{"formula": "hexagonal In4Hf9N6", "sg": "#187", "xc": "r²SCAN", "crystal density [g cm⁻³]": 12.08, "decomposition energy (negative if stable) [meV per atom]": 17, "cohesive energy [eV atom⁻¹]": 6.34, "DOS at the Fermi level [per eV per atom]": 0.28}
{"formula": "hexagonal Ti3C2Sb", "sg": "#194", "xc": "r²SCAN", "crystal density [g cm⁻³]": 6.04, "decomposition energy (negative if stable) [meV per atom]": -9, "cohesive energy [eV atom⁻¹]": 6.16, "DOS at the Fermi level [per eV per atom]": 0.40}
{"formula": "monoclinic CaHg2O2", "sg": "#12", "xc": "r²SCAN", "crystal density [g cm⁻³]": 8.35, "decomposition energy (negative if stable) [meV per atom]": 29, "cohesive energy [eV atom⁻¹]": 3.25}
{"formula": "RbIrSe2", "sg": "R-3m", "xc": "r2SCAN+rVV10", "crystal density [g cm⁻³]": 7.62, "decomposition energy (negative if stable) [meV per atom]": -6, "cohesive energy [eV atom⁻¹]": 4.17}